At the DFT-r2SCAN level, an O atom (bonded to 1 Ga and 3 Zn; 3.48 Å from the defect) at an O vacancy holding one H (charge +1; as H on metal; the missing O was bonded to 3 In and 1 Zn; nearest metals Zn at 2.0 Å, In at 2.0 Å, In at 2.7 Å, In at 3.1 Å and Ga at 3.3 Å) in amorphous InGaZnO4 (cooled at 3 K/ps) (remark: not checked against measurements; a learned potential made the glass; without the cell's charged background, about 0.2 eV higher per unit of positive charge; with the core hole its sign may differ) shows an O 1s BE shift (initial state only) vs. mean O BE of the defect-free film of -0.24 eV and a ΔE_B(O 1s, initial state) with respect to the same site in the defect-free cell of 0.03 eV.